First-principles data

compound & space group & case & method & energy relative to the unstrained structure [meV per atom] & stress along the uniaxial loading direction (positive for tension) [GPa] \\
\hline
cubic elemental iron (Fe) & Fm-3m & +1.5% axial strain along [111] at fixed cross-section & EAM (force field) & 0.370 & 0.626 \\